{"compound": "GaIn₂Rh₃", "space_group": "Cmmm, No. 65", "method": "DFT-r2SCAN", "optical absorption per unit volume of a small spherical particle in water between 400 and 700 nm [μm²/μm³]": 18, "optical absorption per unit volume of a small spherical particle in water between 700 and 1350 nm [μm²/μm³]": 6.7}
{"compound": "Ba2CuAuP2", "space_group": "P-6m2", "method": "r2SCAN+rVV10", "optical absorption per unit volume of a small spherical particle in water between 400 and 700 nm [μm²/μm³]": 13, "optical absorption per unit volume of a small spherical particle in water between 700 and 1350 nm [μm²/μm³]": 1.9}
{"compound": "InRhTm", "space_group": "P-62m, No. 189", "method": "DFT-r2SCAN", "optical absorption per unit volume of a small spherical particle in water between 400 and 700 nm [μm²/μm³]": 18, "optical absorption per unit volume of a small spherical particle in water between 700 and 1350 nm [μm²/μm³]": 6.1}
{"compound": "In₂CoLaTe", "space_group": "P4/mmm, No. 123", "method": "r2SCAN+rVV10", "optical absorption per unit volume of a small spherical particle in water between 400 and 700 nm [μm²/μm³]": 7.7, "optical absorption per unit volume of a small spherical particle in water between 700 and 1350 nm [μm²/μm³]": 2.3}
{"compound": "ScCoGe", "space_group": "P4/nmm", "method": "DFT-r2SCAN", "optical absorption per unit volume of a small spherical particle in water between 400 and 700 nm [μm²/μm³]": 15, "optical absorption per unit volume of a small spherical particle in water between 700 and 1350 nm [μm²/μm³]": 5.8}
{"compound": "Ru₅Zr₂ScB₂", "space_group": "P4/mbm, No. 127", "method": "DFT-r2SCAN", "optical absorption per unit volume of a small spherical particle in water between 400 and 700 nm [μm²/μm³]": 9.2, "optical absorption per unit volume of a small spherical particle in water between 700 and 1350 nm [μm²/μm³]": 6.2}
{"compound": "Sr2NiSn6", "space_group": "P-3m1", "method": "DFT-r2SCAN", "optical absorption per unit volume of a small spherical particle in water between 400 and 700 nm [μm²/μm³]": 14, "optical absorption per unit volume of a small spherical particle in water between 700 and 1350 nm [μm²/μm³]": 4.1}
{"compound": "FeB", "space_group": "I41/amd", "method": "DFT-r2SCAN", "optical absorption per unit volume of a small spherical particle in water between 400 and 700 nm [μm²/μm³]": 16, "optical absorption per unit volume of a small spherical particle in water between 700 and 1350 nm [μm²/μm³]": 6.4}